DFT results

* 2H-molybdenum disulfide in P63/mmc, defect pair of a substitutional tungsten impurity at the molybdenum site and a substitutional carbon impurity at the sulfur site (WMo–CS), 2H polytype, at the measured lattice, charge 0, Cs symmetry: RPBE C–W bond length at the defect 2.027 Å